Simulation summary

At the r2SCAN level, ZrVN2 [P4/mmm, #123] (remark: doubtful: two programs disagree under PBEsol) shows a R(589 nm) of 20.54 % and an extinction coefficient at 589 nm of 1.024.

At the r2SCAN level, a neutral missing titanium atom (V(Ti)) in HfTiN2 [I41/amd, #141] (32-atom supercell) shows a R(589 nm) of 62.86 %, a real refractive index (589 nm) of 0.594, an extinction coefficient at 589 nm of 1.964, a real refractive index (193 nm) of 2.337 and an extinction coefficient at 193 nm of 1.513.